solid La2(C4H14NSi2)6 (C4H14NSi2 has SMILES C[SiH](C)[N-][SiH](C)C), molecular crystal in the P-1 structure, primitive cell of 2 formula units; r²SCAN+rVV10//rev-vdW-DF2 (remark: the same calculation in rev-vdW-DF2 missed its lab check on differences between like compounds; melting and decomposition are ignored); log10 of the vapor pressure in Pa (25 °C): -6.7; log10 of the vapor pressure in Pa (100 °C): -0.7; log10 of the vapor pressure in Pa (150 °C): 2.0; log10 of the vapor pressure in Pa (200 °C): 4.2
zincblende GaP, substitutional Pt on the Ga site (Pt_Ga), total spin moment of 2 μB in the +1 charge state and 3 μB in the 0 charge state; HSE06 hybrid DFT (remark: the spin is unsure; such values missed their lab check); emission width at 0 K (electron capture at charge +1): 0.14 eV; emission width at 0 K (hole capture at charge 0): 0.12 eV
aqueous-phase splitting of the Ga(OH)2(H2O)-OZn(OH)(H2O)2 cluster at its Ga-O linkage by HF (model for IGZO, ITO and other In, Ga, Zn or Sn oxides), explicit solvation by 3 further H2O, 1 mol dm⁻³ etchant, mechanism in which the metal first coordinates the new ligand; r²SCAN-D4/SMD//B3LYP-D4 (remark: this method missed its lab check; includes the metal's uptake of water; the metal may hold too few waters; forms with a further bridge, which can be much lower, were left out); Gibbs energy of the reactant complex relative to the separated reactants (25 °C): -43.8 kJ/mol; Gibbs energy of the first transition state relative to the separated reactants (Ga-F forms, 25 °C): -17.2 kJ/mol; Gibbs energy of the intermediate relative to the separated reactants (with the bond whole and a new group other than water on the metal, 25 °C): -38.8 kJ/mol; Gibbs energy of the second transition state relative to the separated reactants (Ga-O breaks, 25 °C): -6.6 kJ/mol
reaction RuCp2* → Ru(Cp)* + (Cp)* on Al-terminated RuAl(100) precovered with 5.0 C2H5 per nm², slab cell with a surface area of 1.61 nm²; r²SCAN+rVV10//rev-vdW-DF2 (remark: the same calculation in rev-vdW-DF2 missed its lab check on clean surfaces' barriers; a lower path may have been missed; DFT didn't follow the whole path); activation barrier from the adsorbed reactant: 3.19 eV; energy of the transition state relative to the gas-phase reactant: 2.67 eV
the gas-phase protolysis Ni(CH2CHCH2)2 + CH3CH2OH → Ni(CH2CHCH2)(CH3CH2O) + CH3CHCH2; transition-state theory with Eckart tunneling on PBE0-D3(BJ)//ωB97X-D3(BJ) (remark: the same calculation in ωB97M-V missed its lab check on rates); log10 of the rate constant in cm³ molecule⁻¹ s⁻¹ (100 °C, high-pressure limit): -20.5; log10 of the rate constant in cm³ molecule⁻¹ s⁻¹ (200 °C, high-pressure limit): -19.3; log10 of the rate constant in cm³ molecule⁻¹ s⁻¹ (300 °C, high-pressure limit): -18.5; log10 of the rate constant in cm³ molecule⁻¹ s⁻¹ (400 °C, high-pressure limit): -17.9
bare WC(0001), ending in W, ordered monolayer of the thiol C12H26S (R-SH → RS* + ½ H2, R = dodecyl), grafting density 3.9 molecules/nm², 2 per simulation cell; optB88-vdW on rev-vdW-DF2 geometries (remark: this kind of calculation missed its lab check; such changes were mostly too negative; noisy by about 0.05 eV); change in work function on coating: -2.13 eV
AlN(0001) with 6.0 × 10¹⁴ HCl/cm² adsorbed on an initial termination of 75% Al–NH2 and 25% Al–NH3, 1.00 nm² slab cell; r²SCAN+rVV10 (remark: from a provisional projection; the polar slab has an unscreened field); mean ICOHP of the intact back bonds to N before the modification (surface Al bonded to 1 Cl of the added atoms): -5.76 eV; mean ICOHP of the intact back bonds to N after the modification (surface Al bonded to 1 Cl of the added atoms): -5.67 eV
interstitial H near the interface of HfO2 on GaAs(110), 1.7 Å into the amorphous HfO2 from interface 2, the lower (110) face of GaAs against HfO2, bonded to 1 O at charge +1, bonded to 1 Ga + 1 Hf at charge -1; HSE06 hybrid DFT (remark: one site in one model; the H stays a proton, with its electrons on the stack's own atoms; this method missed its lab check); isotropic Ga-69 hyperfine coupling of the atom with the most spin (charge state 0): 1779.9 MHz
amorphous Ga-Zn oxide (Ga:Zn = 2:1), Zn atom (bonded to 4 O at 1.89 to 2.12 Å), defect-free, quenched sample 6; r2SCAN meta-GGA (remark: such values missed their lab check; a learned potential made the glass; the sign means little, as η is near 1); quadrupole coupling C_Q of ⁶⁷Zn: 17.7 MHz; field-gradient asymmetry η: 0.93
F at the Σ11 (113)[1-10] symmetric tilt grain boundary in fcc Al, replacing Al, 7.56 solute atoms per nm²; r²SCAN + Landauer transport (remark: this method missed its lab check on pure metals' clean boundaries; the solute changed the boundary's structure; may not be converged); specific resistance added to the clean boundary's: 0.568 fΩ m²; specific resistance: 0.914 fΩ m²; mean electron reflection probability: 56.8 %; Landauer conductance per area: 0.6211 ×10¹⁵ S/m²
bixbyite In2O3 (Ia-3), N–H complex (N_O–H_i), μ_tot(q = +1) = 1 μB, μ_tot(q = 0) = 0 μB, q = 0 in a metastable atomic configuration; r2SCAN meta-GGA (remark: one charge is never the lowest (negative U); this method missed its lab check); transition level above valence band (+1/0): 0.89 eV; transition level below conduction band (+1/0): 0.78 eV
reaction Sc(Me-amd)3(g) + SiH3CH3(g) → ScSi(s) + 3 C2H4(g) + 6 HCN(g) + 11/2 H2(g) + CH4(g), Me-amd: N,N'-dimethylacetamidinate; optB88-vdW//rev-vdW-DF2 (remark: this method missed its lab check, putting depositions too far uphill); electronic reaction energy: 13.99 eV; reaction free energy with each gas at 1 bar (200 °C): 3.29 eV; reaction free energy with each gas at 1 bar (300 °C): 1.40 eV; reaction free energy with each gas at 1 bar (400 °C): -0.49 eV
the gas-phase ion-pair formation e⁻ + GeCl3(hfac) → GeCl3⁺ + hfac⁻ + e⁻, hfac: hexafluoroacetylacetonato; ωB97M-V//ωB97X-D3(BJ) (remark: not checked against measurements); thermochemical threshold energy at 0 K: 7.45 eV
reaction 1/3 Al(CH3)3(g) + 1/3 [CuCl]3(g) → Cu(s) + 1/3 AlCl3(g) + CH3(g); optB88-vdW//rev-vdW-DF2 (remark: this method missed its lab check, putting depositions too far uphill); electronic reaction energy: 0.54 eV; reaction free energy with each gas at 1 bar (200 °C): 0.09 eV; reaction free energy with each gas at 1 bar (300 °C): 0.01 eV; reaction free energy with each gas at 1 bar (400 °C): -0.07 eV
SiC (P6_3mc), (01-12) slab, 4H polytype, 16.5 Å slab, relaxed in the 1×1 cell, a cut that shares one atomic plane's atoms between the two sides, with C outermost on both sides, on one of the slab's two faces, for the C atom 0.17 Å below the outermost atom; r2SCAN meta-GGA (remark: may depend on the slab's thickness); outward displacement from the bulk site: -0.19 Å; lateral displacement from the bulk site: 0.87 Å; Bader charge: -1.34 e; shortest C-C distance: 1.387 Å; atomic magnetic moment: 0.01 μB
α-Al2O3 (R-3c), Ge on Al's site next to Zr on Al's site, charge +1, spin 1/2, about C3 symmetry; r²SCAN on HSE06 geometries (remark: this charge is never the stable one); net spin on all the Al atoms: 0.02 electrons; net spin on all the Ge atoms: 0.37 electrons; net spin on all the O atoms: 0.56 electrons; net spin on all the Zr atoms: 0.06 electrons
HfZrO4 (Pc), Ta on Hf's site, polar orthorhombic phase, Hf and Zr in alternate (001) planes, charge 0, spin 1/2, about C1 symmetry, nucleus: O with 1 Ta at 2.09 Å, 2 Zr at 2.14 to 2.25 Å and 1 Hf at 2.28 Å, 2.09 Å from the atom with the most spin; r²SCAN on HSE06 geometries (remark: in a test radical the isotropic part was over 25% off the all-electron value); isotropic ¹⁷O hyperfine coupling a: -0.14 MHz; axial ¹⁷O hyperfine coupling b (A∥ = a + 2b): -2.12 MHz
an extra Ga atom in amorphous Ni50Zr50, relaxed from the largest voids, mean over sites; PBEsol on r²SCAN geometries (remark: not checked against measurements; a learned potential made the glass); solution energy (against bulk Ga): -0.70 eV; solution energy at the easiest hop's saddle (against bulk Ga): 0.08 eV
clean Rh(111), band of the bend of CH bonded to two C and Rh (the 2nd highest in wavenumber of 6 such; one mode per cell) at the reacting site after the step RuCp2 → Ru(C5H5)* + C5H5*, 1.0 nm² per periodic cell; rev-vdW-DF2 (remark: such values missed their lab check in r2SCAN+rVV10; the product may have lower forms); harmonic wavenumber: 1212 cm-1
reaction Co(EtCp)2* → Co(cyclo[C(CHCH3)CHCHCHCH])(EtCp)* + H* on Si-terminated CoSi2(111) precovered with 4.0 CH3 per nm², slab cell with a surface area of 1.49 nm²; harmonic transition-state theory on r²SCAN+rVV10//rev-vdW-DF2 (remark: the same calculation in rev-vdW-DF2 missed its lab check on clean surfaces' barriers; any barrier to entering the layer is left out; may be too fast, as any rise to the separated fragments isn't counted); log10 of the reaction probability per collision from the gas (300 °C, if the layer doesn't block it): -6.3
CH3C(CH2)NC(CH2)NC(CH3)CH3* → CH3C(CH2)NC(CH2)NC(CH2)CH3* + H* on Al/Cu-terminated η2-CuAl(001) (axes b < c < a); rev-vdW-DF2; C-H distance in the transition state (breaking bond): 1.57 Å; magnitude of the transition state's imaginary frequency (rigid slab): 956 cm-1; net Bader charge on the adsorbate in the transition state: -1.99 e; zero-point correction to the forward barrier: -0.18 eV
gas-phase reaction MoO2(acac)2 + SiH(NH2)3 → MoH(O)2(acac) + Si(NH2)3(OC(CH3)(CHC(O)(CH3))), second reactant: a molecular model of a hydride on nitride; surface modeled: silicon nitride; acac: acetylacetonate; ωB97X-D3(BJ); reaction entropy at 298 K and 1 bar: 26.7 J/(mol K); zero-point contribution to the reaction enthalpy: -0.4 kJ/mol
β-ZrF4(100) with one added ZrF4 unit, reaction ZrI3* + F* → ZrFI3(g) at the added Zr atom (originally bonded to 6 F), 1.54 nm² cell; r²SCAN+rVV10 (remark: not checked against measurements); desorption energy of the etch product: 1.76 eV
the aqueous conversion of [Ag(NO3)2(H2O)2]⁻ (roughly seesaw, singlet, ligand bound by 2 O) to [Ag(NO3)2]⁻ (linear, singlet, ligand bound by 2 O), balanced by liquid water; ligand, in any protonation state: nitrate; PBE0-D3(BJ)/SMD//B3LYP-D4 with no outer waters (remark: not checked against measurements); standard Gibbs energy change at 25 °C: -15.4 kJ/mol